Simulation summary

Mn3GeC (R-3m, No. 166), Al_Ge, 1-in-7 replacement
functional: PET-OMat-S (machine-learned potential)
ΔE_sub: -0.75 eV

Ca3Ag2Zn (P4/mmm), (110) surface, 7.7 Å film
functional: r2SCAN+SOC
DOS within ~0.2 eV of E_F: 0.712 states/eV per atom

CoNi4Cu5 (C2/m, No. 12), (100)-oriented surface, 12.4 Å slab
functional: HISS
net spin moment: 0.54 Bohr magnetons per atom

PdTeI (P4_2/mmc, No. 131), (001)-oriented surface, 8.4 Å slab
functional: DFT-HSE06
WF: 4.83 eV